Formula; Space group; Method; Result; experiment
Zn₂SbI; I4̄2d; r²SCAN+rVV10, averaged at 300 K; mean hole mass 0.64 mₑ; -
HfNCl; Pmmn; r²SCAN+D4; volume 19.6 Å³/atom; -
LiOCN; R3m; r2SCAN; volume 10.8 Å³/atom; -
orthorhombic calcium metaplumbate; -; HSE06; calculated band gap 1.71 eV; -
Rb₂ZnTiO₄; I4̄; r2SCAN; formation energy -2.37 eV/atom; -
Nowotny–Juza lithium zinc nitride; -; r2SCAN; "density 4.98 g/cm³; cohesive energy 3.00 eV/atom"; density = 4.61 g/cm³ (antifluorite type)
rock-salt titanium nitride; -; isotropic Eliashberg theory in r²SCAN; superconducting temperature by isotropic Eliashberg theory in r2SCAN 11.6 K; superconducting temperature = 5.6 K (rock-salt (B1))
K₃BaMgSi; P4/nmm; PBEsol; formation energy -0.18 eV/atom; -